Simulation summary

DFT (r2SCAN) gives a Ga substitutional on Ge (site 2 of 4) in Ta5V5Ge6 in Amm2 (1 in every 12 substituted) a substitution energy E_sub of 0.18 eV.
DFT (r2SCAN) gives the Pb3SSe2(010) surface in C2/c (film 12.8 angstroms in thickness) a surface energy of 0.33 J/m^2.
PBEsol+DMFT gives the LaCoSb2(100) surface in P4/nmm (film 8.7 angstroms in thickness) a largest lasting magnetic moment of any d shell in the paramagnetic regime of 0.579 Bohr magnetons, a maximum instantaneous local moment of a d shell of 1.473 Bohr magnetons and a mass enhancement factor of 1.730.
DFT (r2SCAN) gives the MoPt3(110) surface in Pmmm (film 6.8 angstroms in thickness) a surface energy of 1.96 J/m^2.
PET-OMat-S (machine-learned potential) predicts that neutral Ag on the In site in Pd2Au3AgIn3 in P-62m (27-atom cell, chemical potentials of the pure elements) has a ΔE_f of 0.24 eV.
hybrid DFT (HSE06) predicts that a neutral Si vacancy (3-fold site) in Sc3Cu4Si4 in C2/m (33-atom cell, from the pure elements) (remark: doubtful: it includes the strain energy of another functional's geometry) has a ΔE_f of 2.96 eV.
SOGGA gives the TaRhAl2(110) surface in P4/mmm (film 12.4 angstroms in thickness) a theoretical electronic band gap of 0.00 eV.
hybrid DFT (HSE06) predicts that the Cs2SbOF5(100) surface in I4mm (film 9.5 angstroms in thickness) has an E_vac − E_VBM of 7.14 eV.
hybrid DFT (HSE06) gives a Ga substitutional on Mn in a sheet of CaMnCl4 (1 in every 6 substituted) a theoretical maximum bandgap in the neighbourhood of the Fermi energy of 2.124 eV, a theoretical highest occupied to lowest unoccupied eigenvalue gap of 1.240 eV, a total spin moment per cell of 26 Bohr magnetons and a maximum spin magnetic moment on a single atom of 4.588 Bohr magnetons.
DFT-PBEsol gives a vanadium substitutional on Re in SrReO3 in C2/m (1 in every 6 substituted) a total spin moment per cell of 2 Bohr magnetons and a maximum spin magnetic moment on a single atom of 0.437 Bohr magnetons.
DFT-PBEsol gives a Sr substitutional on Zr (8-fold site) in Zr3GeO8 in I-42m (1 in every 6 substituted) a substitution energy E_sub of 6.89 eV.
DFT-PBEsol gives Fe substituting for Zn (next to 4 Se) in HgZn2Se2Te in P3m1 (1 in 8) (remark: doubtful: the moment doesn't fit the electron count, so bands are partly filled on this k-mesh) a theoretical highest occupied to lowest unoccupied eigenvalue gap of 0.000 eV.
DFT-PBEsol predicts that an As substitutional on Ge (5-fold site) in CaPdPtGe2 in Cmme (1 in every 12 substituted) has a substitution energy E_sub of -0.13 eV.
r2SCAN+D4 gives the (11-20) surface of CdZn3Se2Te2 in R3m (10.5 Å film) a surface energy of 0.41 J/m^2.
DFT (r2SCAN) predicts that BaLaAu4 in I-4m2 has a lattice parameter a of 4.264 Å and a cell parameter along the c axis of 17.79 Å.
TM gives the CdSn4Se5(100) surface in I4/m (film 9.3 angstroms in thickness) an E_vac − E_VBM of 4.38 eV.